Simulation summary

Task: estimate the r²SCAN result for lithium replacing gallium adjacent to scandium replacing gallium in gallium nitride (defect charge of -2) (remark: such values missed their lab check, which had only other elements).
Answer: initial-state Ga 2p BE shift vs. the perfect crystal (avg. of 2 atoms, 2.8 Å from defect center) -0.94 eV, initial-state Ga 2p core-level binding energy shift relative to the pristine crystal for an atom 3.9 Å from the defect center -0.82 eV, initial-state Ga 2p BE shift vs. the perfect crystal (avg. of 2 atoms, 4.1 Å from defect center) -0.92 eV and initial-state Ga 2p BE shift vs. the perfect crystal (avg. of 2 atoms, 4.5 Å from defect center) -0.91 eV